First-principles data

amorphous form of InGaZnO4, Zn atom (bonded to 4 O; to 5 O without the defect; 3.72 Å from the defect) at an O vacancy (charge +2; the missing O was bonded to 2 In, 1 Ga and 1 Zn; nearest metals Ga at 2.1 Å, In at 2.4 Å, Zn at 2.6 Å, In at 2.8 Å and Zn at 3.2 Å) / HSE06 on r²SCAN geometries (remark: such values missed their lab check; a learned potential made the glass; includes a lasting rearrangement of the glass) / quadrupole coupling C_Q of ⁶⁷Zn: 24.8 MHz
Rh(acac)(CO)2 adsorbed on Rh(111) precovered with 1.3 acac per nm², 1.57 nm² cell, acac: acetylacetonate / rev-vdW-DF2 / net Bader charge on the adsorbate: -0.51 e / work function change on adsorption: -0.16 eV / highest harmonic wavenumber of the adsorbate: 3046 cm-1
(001) face of bare monoclinic HfO2, ordered monolayer of the phosphonic acid C12H11O3P (R-PO(OH)2 → RPO3H* + H*, R = biphenyl-4-yl, H* on a surface anion) / BEEF-vdW on rev-vdW-DF2 geometries (remark: this kind of calculation missed its lab check; at one density or more, includes a rearrangement of the surface; at one density or more, protons moved, so the layer isn't quite the equation's product) / packing density with the lowest energy per molecule (out of 2.53 and 3.79): 2.53 molecules/nm²
Si (space group Fd-3m), ordered alloy with C on 1 of 8 Si sites, neutral Si7C cell of symmetry P-43m, in shear on (111) along [11-2], other stresses relaxed / r2SCAN / strain normal to the plane (at 1.4% shear strain): 0.0 % / strain normal to the plane (at 3.5% shear strain): 0.0 % / strain normal to the plane (at 7% shear strain): 0.1 % / strain normal to the plane (at 10.5% shear strain): 0.1 % / strain normal to the plane (at 14% shear strain): 0.1 % / strain normal to the plane (at 17.5% shear strain): 0.1 %
free-standing (111) slab of polar orthorhombic (Pca21) ZrO2 with 5 cation layers, polar axis c, in-plane lattice relaxed, with areas as cut, with 1 × (OH⁻ added on the positive face and H⁺ added on the negative face) per 46 Å² cell / r²SCAN on r²SCAN+rVV10 geometries (remark: not checked against measurements) / surface energy (mean of both faces, relative to the crystal and free H2O at 0 K): 0.92 J/m² / energy relative to the bulk monoclinic (P21/c) phase and free H2O at 0 K: 311.2 meV per cation / energy of the crystal that it was cut from relative to the bulk monoclinic (P21/c) phase: 50.0 meV per cation / energy change from the bare film (per pair of charges put on the faces, taking up H2O, negative if favorable): -2.367 eV
process NbFCl2(g) + e⁻ → NbFCl(g) + Cl⁺(g) + 2e⁻ / ωB97M-V//ωB97X-D3(BJ) (remark: not checked against measurements) / thermochemical threshold energy at 0 K: 17.42 eV
wurtzite AlN (space group P63mc), Ti on Al's site, charge +1, no free-carrier scattering, 1e20 defects/cm³, averaged over directions / r²SCAN + T-matrix and Boltzmann transport (remark: this method missed its lab check on dopants that give free carriers; the defect's scattering is probably a little low) / lattice thermal conductivity at 300 K (with only the defect's force-constant change): 288 W/(m K)
zircon-type hafnium silicate, H interstitial (H_i), charge 0, spin 1/2, about C2 symmetry, nucleus: O with 1 Si at 1.64 Å and 2 Hf at 2.14 to 2.21 Å, 2.04 Å from the atom with the most spin, mean of 2 alike / PBEsol on HSE06 geometries (remark: this charge is never the stable one) / isotropic ¹⁷O hyperfine coupling a: -39.6 MHz / axial ¹⁷O hyperfine coupling b (A∥ = a + 2b): -10.6 MHz / net spin on the atom (in its Voronoi cell): 0.064 electrons
gaseous Hf(SiCl3)Cl3 / PBE0-D3(BJ) / Hf-Si distance (centre to ligand): 2.707 Å / Hf-Cl distance (centre to ligand): 2.293 Å / intrinsic atomic orbital charge on the central Hf: 1.12 e / Bader charge on the central Hf: 2.25 e
beta-gallium oxide (space group No. 12), N–vacancy defect pair (N_O–v_Ga), charge +3, spin 1/2, on the Ga site with 4 O at a mean 1.84 Å and the O site with 3 Ga at a mean 1.91 Å, about Cs symmetry, nucleus: O with 3 Ga at 1.86 to 1.92 Å, 3.89 Å from the atom with the most spin / PBEsol on HSE06 geometries / isotropic ¹⁷O hyperfine coupling a: -13.1 MHz / axial ¹⁷O hyperfine coupling b (A∥ = a + 2b): -1.82 MHz / quadrupole coupling eQVzz/h of ¹⁷O: 5.99 MHz / net spin on the atom (in its Voronoi cell): 0.012 electrons
EtOH adsorbed on α-cristobalite SiO2(101) with 4.9 single silanols per nm², coverage 0.61 per nm², intact / r²SCAN+rVV10 / net Bader charge on the adsorbate: 0.04 e / vacuum level shift on adsorption: -0.44 eV
bare, unpassivated (001) surface of the C54 polymorph of TiSi2, In atom (bonded to 3 C, and to 2 Si of the surface) of intact adsorbed InMe3, 0.64 nm⁻² coverage / PBEsol ΔSCF on r²SCAN+rVV10 geometries (remark: its lab check passed, but had no case like this; the thin slab distorts; the surface is metastable, as it has a lower form; its calibration, in a metal, may not carry over; at best metastable, as a reacted form is lower) / core-level In 3d5/2 binding energy (from the Fermi level, calibrated to one measured line): 443.82 eV
Ru(chd)(CO)2 adsorbed on Ru(10-11), chd: 1,3-cyclohexadiene / rev-vdW-DF2 (remark: this method missed its lab check; some starts fell apart, so it may be short-lived) / formation energy (against Ru(s), CH4(g), H2O(g) and H2(g)): 6.39 eV
Mo(110)-(2×1) with 0.5 ML of O in threefold hollow sites, surface Mo atom (bonded to O and 10 Mo, and to O of the adsorbate; 1.1 Å below the adsorbate-free surface's top heavy atom; one of 3 alike) beside intact adsorbed RuO4, 0.89 nm⁻² coverage / PBEsol ΔSCF on r²SCAN+rVV10 geometries (remark: its lab check passed, but had no case like this; partly dissociated, with a bond stretched by over 18%; at best metastable, as a reacted form is lower; a bond of the surface opens) / core-level Mo 3d5/2 binding energy (from the Fermi level, calibrated to one measured line): 228.18 eV / core-level Mo 3d5/2 binding-energy shift (relative to the substrate's own line): 0.29 eV
zincblende silicon carbide, P interstitial (P_i) / DD-RSH-CAM (remark: a lower state may be missing; a charge may not be stable; this method missed its lab check) / transition level above valence band (+2/+1): 1.38 eV / transition level below conduction band (+2/+1): 1.06 eV / transition level above valence band (0/-1): 2.43 eV / transition level below conduction band (0/-1): 0.02 eV
dissociation of adsorbed cyclo[CH2CH2CHCHCH] into adsorbed CpH and H on the Co/Si-terminated CoSi2(110) surface / harmonic transition-state theory on optB88-vdW//rev-vdW-DF2 (remark: the same calculation in rev-vdW-DF2 missed its lab check on barriers; the barrier may be too low, as DFT didn't follow the whole path) / log10 of the forward rate constant in s⁻¹ (200 °C): 4.7 / log10 of the forward rate constant in s⁻¹ (300 °C): 6.1 / log10 of the forward rate constant in s⁻¹ (400 °C): 7.0 / log10 of the backward rate constant in s⁻¹ (300 °C, per site at unit coverages): 5.8
boron at the coincidence-lattice interface of copper (111) with the nitrogen-terminated (111) face of TiN, most open Cu site substituted (one solute per 0.66 nm²), 4:3 commensurate cells, misorientation 30°, TiN strains -2.4% and -2.4% / r2SCAN (remark: not checked against measurements; an idealized interface, with no sites tried inside the TiN) / segregation energy from an interstitial site in bulk Cu (negative if bound): 0.12 eV
amorphous Si3N4 surface with 4.3 NH2 nm⁻² and 4.3 NH nm⁻², hexanethiol adsorbed, 1.16 nm² periodic slab model / r²SCAN+rVV10 (remark: one patch of a glass that a learned potential made; the slab has a lower form) / change in the cell's dipole moment on adsorption (positive if its positive end points outward): -0.05 e Å / zero-point correction to the adsorption energy: 0.03 eV / harmonic entropy of adsorption (250 °C, 1 bar): -187 J/(mol K)
(110)-oriented bcc Mo/CsCl-type NiAl heterojunction, stacking from bottom to top, 15:9 coincidence cell, strain ≤ 1.3%, close-packed rows rotated by 23° from one crystal to the next / PBEsol (remark: the same calculation in r2SCAN missed its lab check; an idealized interface) / work of adhesion (between the lower Mo and the upper NiAl): 3.73 J/m²
CsCl-type ruthenium aluminide, Ge substitutional on Ru (Ge_Ru) / PBEsol (remark: not checked against measurements) / relaxation volume: 3.4 Å³ / slope of the formation energy with tensile biaxial strain in the (001) plane: -49 meV/% / slope of the formation energy with tensile strain under uniaxial stress along [100]: -17 meV/%
gaseous InMe3(NMe3)⁺, doublet, cation of: trimethyl(trimethylamine)indium / ωB97X-D3(BJ) / zero-point energy: 6.236 eV
loss of one Cl atom from adsorbed CH3Cl to the Al/Sc-terminated Al3Sc(111) surface, leaving CH3* and Cl* / harmonic transition-state theory on r²SCAN+rVV10//rev-vdW-DF2 (remark: the same calculation in rev-vdW-DF2 missed its lab check on barriers) / log10 of the forward rate constant in s⁻¹ (200 °C): 9.0 / log10 of the forward rate constant in s⁻¹ (300 °C): 9.9 / log10 of the forward rate constant in s⁻¹ (400 °C): 10.5 / log10 of the backward rate constant in s⁻¹ (300 °C, per site at unit coverages): -5.9 / log10 of the reaction probability per collision from the gas (300 °C): -0.3
polar orthorhombic ZrO2 containing Ge on 3.12% of cation sites and uncompensated V_O on 1.56% of O sites, zero stress, one Zr31GeO63 SQS supercell, coherent switching, oxygen moving across the cation planes, Pbcm pathway / HSE06 on r²SCAN+rVV10 geometries (remark: not checked against measurements) / switching barrier: 157.4 meV per formula unit
the gas-phase reaction Fe(acac)3 → Fe(acac)2 + acac, acac: acetylacetonato / a collision-limit estimate on PBE0-D3(BJ) (remark: not checked against measurements; a ground state's spin is unsure) / log10 of an upper bound on the high-pressure rate constant in s⁻¹ (200 °C): -1.9 / log10 of an upper bound on the high-pressure rate constant in s⁻¹ (300 °C): 2.0 / log10 of an upper bound on the high-pressure rate constant in s⁻¹ (400 °C): 4.7